First-principles data

Q: What does LDA give for antifluorite PtK$_{2}$Br$_{6}$?
A: The optical anisotropy Δn (n$_{e}$ − n$_{o}$) is 0.000.